DFT results

RhIn2 in I4/mcm / MACE-MPA-0 (machine-learned potential) / lowest zone-centre optic mode frequency (negative when imaginary): 49.67 cm⁻¹
BiCuMg14 in P-6m2, Al on the Mg site (next to 12 Mg), x_Al = 7.14% / r2SCAN+D3(BJ) / DOS within ~0.4 eV of E_F: 0.362 states/eV per atom
ordered SnS0.5Se0.5 in R3m, In on the Sn site (next to 3 S), 1 in every 14 substituted / HSE06 / calculated widest band gap in the vicinity of the Fermi level: 0.360 eV / calculated energy gap between occupied and unoccupied states: 0.000 eV
AuBe12 in I4/mmm / r2SCAN+SOC / DOS within ~0.4 eV of E_F: 0.221 states/eV per atom
Ni2PtFe3 in Cmmm, (100) facet, film 7.2 angstroms in thickness / PBEsol / DOS within ~0.2 eV of E_F: 1.033 states/eV per atom / spin polarisation in the vicinity of the Fermi level: -68.63 % / largest atomic spin magnetic moment: 3.006 Bohr magnetons
BiCuPd6 in P4/mmm, neutral Pd-on-Bi antisite defect, 32-atom supercell, elemental reference states / r2SCAN / E_form: 0.8 eV
ZnPdAgMg in Pmmm / HSE06 (remark: doubtful: it relaxed to a cell whose proportions differ from the given one's by over 8%) / DOS within ~0.4 eV of E_F: 0.287 states/eV per atom / mixing energy relative to MgAg2Zn and MgPd2Zn in the P4/mmm structure: 23.60 meV per atom
BiSn3Mg4Ba2 in P-4m2 / BEEF-vdW / DOS within ~0.4 eV of E_F: 0.209 states/eV per atom
Mn2GeI6 in P-31m, sheet, 1 layer / LDA (remark: not the ground state) / net magnetization: 1.1 μ_B/atom
Pt4Rh in R-3m, (10-11) facet, film 4.8 angstroms in thickness / r2SCAN / E_vac − E_F: 5.7 eV
Bi2STeI2, Br on the I site (site 2 of 2) in a sheet, 1 in every 12 substituted / r2SCAN (remark: doubtful) / valence band maximum below the vacuum level: 6.4 eV
Pt3HfY2Si4 in P-4m2, neutral Y vacancy, simulation box of 30 atoms / HSE06 / DOS within ~0.4 eV of E_F: 0.317 states/eV per atom